Task: estimate the scalar-relativistic r²SCAN result for the As + Se system (two neutral atoms in free space) (most stable electronic state found, E = 0 for the dissociated atoms) (remark: not checked against measurements).
Answer: interatomic potential at 2 Å -3.253 eV

Q: What does scalar-relativistic r²SCAN give for the Ca + Cu system (two neutral atoms in free space) (most stable electronic state found, E = 0 for the dissociated atoms) (remark: not checked against measurements)?
A: The interatomic potential at 0.2 Å is 10786.0 eV, the interatomic potential at 0.25 Å is 6602.8 eV, the interatomic potential at 0.3 Å is 4238.2 eV, the interatomic potential at 0.35 Å is 2860.6 eV, the interatomic potential at 0.4 Å is 2024.3 eV and the interatomic potential at 0.45 Å is 1481.0 eV.

Q: What does scalar-relativistic r²SCAN give for an isolated pair of neutral Ga and Sr atoms (lowest electronic state found, relative to the separate atoms) (remark: not checked against measurements)?
A: The interatomic potential at 1.2 Å is 62.02 eV, the interatomic potential at 1.3 Å is 42.18 eV, the interatomic potential at 1.4 Å is 28.96 eV, the interatomic potential at 1.5 Å is 20.10 eV, the interatomic potential at 1.6 Å is 14.11 eV and the interatomic potential at 1.8 Å is 7.047 eV.

Task: estimate the scalar-relativistic CCSD(T) result for an isolated pair of neutral H and Kr atoms (lowest electronic state found, relative to the separate atoms) (remark: not checked against measurements).
Answer: interatomic potential at 2 Å 0.509 eV, interatomic potential at 2.2 Å 0.283 eV, interatomic potential at 2.4 Å 0.151 eV and interatomic potential at 2.6 Å 0.075 eV